Calculated properties

According to DFT (PBE), In<sub>2</sub>AlP<sub>3</sub> (I-4m2, tetragonal) has a lattice parameter a of 4.099 Å, a c lattice constant of 17.41 Å, a mass density of 3.967 g cm⁻³ and a mean nearest-neighbour distance of 2.487 Å.

According to DFT (PBEsol), ordered W<sub>0.5</sub>Mo<sub>0.5</sub>N (Pmm2, orthorhombic) has a lattice parameter a of 2.845 Å, a unit-cell edge length b of 2.855 Å, a c lattice constant of 4.933 Å, a mass density of 12.75 g cm⁻³, a mean nearest-neighbour distance of 2.161 Å and a shortest W nearest-neighbour distance of 2.146 Å.